formula & symmetry & system & theory & remark & result \\
\hline
SbAs & R3m & neutral Sb vacancy, 32-atom cell & LDA & - & DOS within ~0.4 eV of E_F 0.305 states/eV per atom \\
1T-titanium diselenide & P3̄m1, #164 & neutral interstitial Li atom, supercell size: 27 atoms & PBE+D3(BJ) & - & DOS within ~0.4 eV of E_F 0.350 states/eV per atom \\
rock-salt europium(II) sulfide & Fm3̄m, #225 & Sb dopant on a S site, 25% Sb substitution & PBE & - & DOS within ~0.4 eV of E_F 1.037 states/eV per atom; spin polarization P close to the Fermi level 96.37 %; total spin moment per cell 27 μB; maximum local spin moment 6.543 μB \\
TiHfCN & P4/mmm, #123 & W dopant on a Ti site, sublattice concentration 1/8 & PBE & - & DOS within ~0.4 eV of E_F 0.312 states/eV per atom \\
Pd2AuAg & P2/m & Pt substituting for Pd (next to 2 Ag, 4 Au and 6 Pd), 1 in 16 & PBE & - & DOS within ~0.4 eV of E_F 0.553 states/eV per atom \\
Li₂Sn₅ & P4/mbm, #127 & In dopant on a Li site, sublattice concentration 1/8 & PBE & doubtful & DOS within ~0.4 eV of E_F 0.378 states/eV per atom \\
NbWS₄ & P6̄m2, #187 & - & PBE+D3(BJ) & doubtful & DOS within ~0.4 eV of E_F 0.359 states/eV per atom \\
Hf₂CoNi₂PtSi₄ & Cm, #8 & - & PBE & - & DOS within ~0.4 eV of E_F 0.567 states/eV per atom; spin polarization P close to the Fermi level -3.78 %; maximum local spin moment 0.373 μB \\
Hf4ZrN5 & C2/m & neutral Hf vacancy (site 1 of 2), 30-atom cell & PBEsol & - & DOS within ~0.4 eV of E_F 0.243 states/eV per atom \\
In₃PSb₂ & P3m1, #156 & Ge dopant on a Sb site (site 2 of 2), 25% Ge substitution & PBEsol & - & DOS within ~0.4 eV of E_F 0.217 states/eV per atom \\
TaNbCN & P6̄, #174 & - & r2SCAN & - & DOS within ~0.4 eV of E_F 0.371 states/eV per atom \\
fcc silver & - & neutral interstitial O atom, supercell size: 27 atoms & WC & doubtful & DOS within ~0.4 eV of E_F 0.304 states/eV per atom \\
SnMoS₄ & - & nanosheet & PBE & - & DOS within ~0.4 eV of E_F 0.358 states/eV per atom \\
Ta₆NbRu₅Cu₂ & Pm, #6 & - & r2SCAN & - & DOS within ~0.4 eV of E_F 0.572 states/eV per atom \\
LiRuIn₂ & Fm3̄m, #225 & neutral Ru-site vacancy, supercell size: 32 atoms & LDA & - & DOS within ~0.4 eV of E_F 0.444 states/eV per atom \\
RbBi2 & Fd-3m & - & revPBE+D3(BJ) & doubtful & DOS within ~0.4 eV of E_F 0.420 states/eV per atom \\
ScTiN₂ & Pmmn, #59 & Mg dopant on a Ti site, sublattice concentration 1/8 & TPSS & - & DOS within ~0.4 eV of E_F 0.254 states/eV per atom \\
copper(II) selenide (CuSe) & P4/nmm, #129 & neutral Se-site vacancy, supercell size: 32 atoms & PBE+D3(BJ) & - & DOS within ~0.4 eV of E_F 0.678 states/eV per atom \\
ZrCl3 & P63/mcm & neutral Zr vacancy, 24-atom cell & PBE+D3(BJ) & doubtful: the average over energy may be far from the value at the Fermi level itself, and can even change the other way & DOS within ~0.4 eV of E_F 0.017 states/eV per atom \\
NbMo₃C₂N₂ & P3m1, #156 & B dopant on a C site (next to 6 Mo), sublattice concentration 1/8 & LDA & - & DOS within ~0.4 eV of E_F 0.312 states/eV per atom \\
CaCuO2 & P4/mmm & Ag substituting for Cu, 25% Ag & PBEsol & - & DOS within ~0.4 eV of E_F 0.186 states/eV per atom \\
hcp lithium metal & - & neutral lattice vacancy, supercell size: 48 atoms & optB88-vdW & - & DOS within ~0.4 eV of E_F 0.430 states/eV per atom \\
Ti3Sn & Pm-3m & neutral Ti vacancy, 32-atom cell & PBEsol & - & DOS within ~0.4 eV of E_F 1.456 states/eV per atom \\
NbWAl10 & P312 & - & PBE & doubtful & DOS within ~0.4 eV of E_F 0.296 states/eV per atom \\
HfZrTi4N6 & C2/m & - & r2SCAN & - & DOS within ~0.4 eV of E_F 0.394 states/eV per atom \\
δ-AuSn & - & Al dopant on a Sn site, 25% Al substitution & SCAN & - & DOS within ~0.4 eV of E_F 0.284 states/eV per atom \\
B1 hafnium nitride & - & - & optB88-vdW & - & DOS within ~0.4 eV of E_F 0.279 states/eV per atom \\
molybdenum mononitride (MoN) & P6₃/mmc, #194 & neutral interstitial O atom, supercell size: 32 atoms & PBEsol+U & - & DOS within ~0.4 eV of E_F 0.328 states/eV per atom \\
Hf₂Zr₂CN₃ & R3̄m, #166 & neutral N-site vacancy (next to 6 Zr), supercell size: 32 atoms & r2SCAN & - & DOS within ~0.4 eV of E_F 0.268 states/eV per atom \\
Ti4InAlC2 & P-6m2 & B substituting for C, 1 in 8 & AM05 & - & DOS within ~0.4 eV of E_F 0.402 states/eV per atom \\
ZnBi & Pbca, #61 & - & PBEsol & - & DOS within ~0.4 eV of E_F 0.151 states/eV per atom \\
NaCl-type protactinium nitride & - & - & PBEsol & - & DOS within ~0.4 eV of E_F 0.845 states/eV per atom \\